DFT results

monoclinic CaSrBa4O6 (C2/m) was studied in r2SCAN, where its energy of mixing from Sr5CaO6 and Ba5CaO6 in the C2/m structure equals 11.26 meV/atom.
Within PBEsol, a thin film exposing the (10-10) face of Al3PdIr2Zr3 (≈12-Å-thick layer with the outermost Zr substituted by Hf, indices in the ordered crystal's lattice basis) is found to have a mean distance to the nearest neighbour of 2.617 Å, a height between the outermost atoms of 10.70 Å and a distance from a replaced site to the nearest atom of the rest of the film of 2.616 Å.
Yttrium replacing zirconium (Y_Zr) in hexagonal ZrTe2 (P63mc) (x_Y = 12.5%) was studied in HISS+SOC, where its density of states within about 0.4 eV of the Fermi level equals 0.136 states/eV per atom.
monoclinic Sc5Sb3PSe (Cm) was studied in MS0 (remark: doubtful: it includes the strain energy of another functional's geometry), where its energy of mixing from Sc5Sb4Se and Sc5P4Se in the I4/m structure equals 31.69 meV/atom.